Calculated properties

| Crystal | Symmetry | Functional | Magnetic moment [μB/atom] |
|---|---|---|---|
| monoclinic CsNb3O8 | P21/m | DFT (r2SCAN) | 0.00 |